First-principles data

| Formula | Symmetry | System | Theory | Remark | Formation energy with Fermi level in mid gap [eV] | Most stable charge with Fermi level in mid gap [e] |
|---|---|---|---|---|---|---|
| B-Nb2O5 | C2/c | Bi on Nb's site, with the pure elements as reservoirs | r²SCAN with HSE06 band edges | not checked against measurements | 7.68 | 0.00 |